Computed values

formula & symmetry & system & functional & remark & formation energy [eV/atom] \\
\hline
SnGe₇Te₈ & No. 8 & - & optB88-vdW & - & -0.13 \\
Ba₂RuPbO₆ & No. 123 & - & SevenNet-l3i5 (machine-learned potential) & - & -1.67 \\
SnZrS₂Se₂ & - & atomically thin sheet & PBEsol & - & -0.83 \\
CdZn₂Se₃ & No. 8 & chemically ordered, Cm & PBE & - & -0.66 \\
Zr₅WN₆ & No. 12 & - & PBE & doubtful: it includes the strain energy of another functional's geometry & -1.44 \\
Hg₂CdTe₃ & No. 156 & - & PBE+D3(BJ) & - & -0.19 \\
Hf₃CrN₄ & No. 12 & - & PBE & doubtful: it includes the strain energy of another functional's geometry & -1.55 \\
SrAl₂TiO₆ & No. 155 & - & LDA & doubtful: it includes the strain energy of another functional's geometry & -3.25 \\